Computed values

When a neutral zinc antisite on the indium site in Ti9ZnIn2 (P4/mmm, no. 123) (24-atom host supercell, chemical potentials taken from the elemental phases) is calculated with SevenNet-0 (machine-learned potential), the energy of formation is 0.17 eV.
We ran DFT-HSE06 on the (100) surface of TaNi5 (Cmmm) (7.2 Å film) and found that its electron work function is 4.53 eV.
We ran DFT-PBEsol on Ti substituting for Co in hcp Co (P63/mmc) (4.17% Ti) (remark: doubtful) and found that its density of states N(E) averaged over approximately EF ± 0.4 eV is 1.034 states/eV per atom, its degree of spin polarisation around EF is -38.91 %, its M_tot per cell is 33.11 μB and its maximum spin magnetic moment on a single atom is 1.597 μB.
We ran DFT-r2SCAN on the (100) surface of SrFeO2Cl (C2/m, no. 12) (t_film = 9.5 Å) (remark: not the ground state) and found that its electron affinity is 4.82 eV.
We ran SCAN+rVV10 on TaNb2W2Mo (Amm2) (remark: doubtful: it includes the strain energy of another functional's geometry) and found that its formation energy is -0.09 eV atom⁻¹.
We ran DFT-HSE06 on aluminum at the germanium position in monoclinic CoGeO3 (1-in-8 replacement) and found that its calculated largest gap near EF is 0.795 eV, its calculated gap between the highest occupied and lowest unoccupied levels is 0.768 eV, its M_tot per cell is 25 μB and its maximum spin magnetic moment on a single atom is 3.113 μB.
We ran HSEsol on the (010) surface of Y3Zn2Al3 (Cmcm, no. 63) (t_film = 10.5 Å) (remark: doubtful: it includes the strain energy of another functional's geometry) and found that its surface energy is 1.09 J/m2.
When cadmium at the lithium position (13-fold site) in Li2Sb (P31c, no. 159) (1-in-36 replacement) is calculated with vdW-DF, the substitution energy is 0.66 eV.